{"formula": "Bi3SbS2Se4", "sg": "Pm, no. 6", "xc": "HSE06+D3(BJ)", "volume [Å3/atom]": 26.0}
{"formula": "MnRhSi", "sg": "Pnma", "case": "Au substituting for Rh, 1 in 8", "xc": "HSE06 hybrid DFT", "substitution energy E_sub [eV]": 2.35}
{"formula": "SnHgAs2", "sg": "I-42d, no. 122", "case": "Sb on the Sn site, 1 in every 8 substituted", "xc": "DFT-LDA", "remark": "doubtful: it includes the strain energy of another functional's geometry", "substitution energy E_sub [eV]": 0.87}
{"formula": "AgAu8", "sg": "I4/mmm, no. 139", "xc": "r2SCAN meta-GGA", "volume [Å3/atom]": 17.5}
{"formula": "V2SrO6", "sg": "C2/m, no. 12", "case": "(010) facet, 5.4 Å thick film", "xc": "MS0", "computed lowest direct bandgap [eV]": 2.679}
{"formula": "VMoC2", "case": "film with its surfaces parallel to the (10-10) planes, thickness ≈ 10 Å, Ge substituted for the outermost C", "xc": "HISS", "computed energy band gap [eV]": 0.00}
{"formula": "CuNiCo", "sg": "P4mm, no. 99", "xc": "EAM (force field)", "B_0 [GPa]": 158}
{"formula": "Sr2GdRuO6", "sg": "P21/c", "xc": "DFT (PBEsol)", "remark": "not the ground state", "max. atomic spin moment m_s [μ_B]": 6.840}